PET-OMat-S (machine-learned potential) predicts that tetragonal Ag2Rh5 (No. 139) (+1% axial strain in the [001] direction) has a total energy per atom referenced to zero strain of 0.755 meV per atom and a stress along the uniaxial loading direction (positive for tension) of 1.587 GPa. DFT (PBEsol) gives In2Al3As2Sb3 (R3m) (-1.5% biaxial strain in the (0001) plane) a total energy per atom referenced to zero strain of 4.789 meV per atom and an average in-plane normal stress (+ tensile, − compressive) of -1.816 GPa. r2SCAN meta-GGA predicts that orthorhombic Mg2ZnO3 (No. 71) (+1.6% uniaxial deformation along [001], cell otherwise fixed) has a total energy per atom referenced to zero strain of 2.380 meV per atom and a stress along the uniaxial loading direction (positive for tension) of 5.172 GPa. r²SCAN+D3(BJ) gives SiO2 (I-42d) (+3% uniaxial strain along [110]) a total energy per atom referenced to zero strain of 2.056 meV per atom and a stress along the uniaxial loading direction (positive for tension) of 1.517 GPa.